Calculated properties

| crystal | case | theory | remark | IR intensity per cell with the field normal to the surface [km/mol] |
|---|---|---|---|---|
| otherwise H-covered Si(110) | band of the Si-H stretch of SiH bonded to three Si (2 modes per cell) at the reacting site after the step SbH3(g) → SbH2* + H* (at two bonded surface atoms (bare Si and bare Si)), 1.3 nm² cell | r2SCAN+rVV10 | not checked against measurements; this method's intensities are noisy on Si and Ge, and weak ones by twofold or more; the product may have lower forms | 15 |
| α-cristobalite SiO2(101) surface with 4.9 single silanol groups per nm² | band of the bend of OH bonded to Si (the 3rd highest in wavenumber of 3 such; one mode per cell) at the reacting site after the step O-H* + SiMe2(NMe2)2 → O-SiMe(NMe2)2* + CH4, A_cell = 1.6 nm² | r2SCAN+rVV10 | not checked against measurements; the product may have lower forms; less sure, as it couples to atoms that were held | 32 |
| (0001)-oriented β-Si3N4 with 6.0 NH2 and 6.0 NH surface species per nm² | band of the bend of NH bonded to two Si (the 2nd highest in wavenumber of 4 such; one mode per cell) at the reacting site after the step N-H* + Si(nPr)Cl3 → N-Si(nPr)Cl2* + HCl, A_cell = 1.5 nm² | DFT (PBEsol) | not checked against measurements; the product may have lower forms | 0.1 |